Computed values

InCdGaF6 (space group P312), +2.4% biaxial strain in the (0001) plane
functional: PBEsol
volume: 17.1 Å³ per atom